Calculated properties

DFT (PBE) predicts that monoclinic CsRbLi4Cl6 (C2/m) has a shortest Rb–neighbor distance in the first coordination shell of 3.449 angstrom and a maximum distance from Rb to its first-shell neighbors of 4.429 angstrom. optB86b-vdW gives AuInSTe (R3m) a DOS within ~0.2 eV of EF of 0.083 states/eV per atom. DFT (PBE) gives orthorhombic Ta3Hf4TiSi8 (Pmm2) an a of 3.673 angstrom, a unit-cell edge length b of 7.555 angstrom, a c-axis length of 9.713 angstrom, a theoretical density of 9.423 g/cc and an average distance from each atom to its closest neighbor of 2.638 angstrom. rVV10 gives B2 MgAg (Pm-3m) (remark: doubtful) a Fermi-surface average of vF of 12.67 10⁵ m/s. PET-OMat-S+D3(BJ) (machine-learned potential) predicts that trigonal Ga4Te2SeS (P3m1) has a modulus of rigidity (Hill average) of 16.60 GPa, a polycrystalline Young's modulus (Hill) of 41.82 GPa, a c11 of 80.74 GPa, a c12 of 22.39 GPa, a c13 of 9.40 GPa and a c33 of 38.53 GPa. DFT (PBEsol) gives Mg2Pb (Fm-3m) (-1.5% biaxial strain in the (001) plane) a calculated energy gap of 0.00 eV. MACE-MPA-0 (machine-learned potential) gives monoclinic ScGa2In3N6 (C2/m) (+2% uniaxial strain along [001]) a cell volume per atom of 11.8 Å³ per atom. MACE-MPA-0 (machine-learned potential) gives tetragonal VCo4Si10 (I4/mmm) a formation energy from the elements of -0.39 eV atom⁻¹.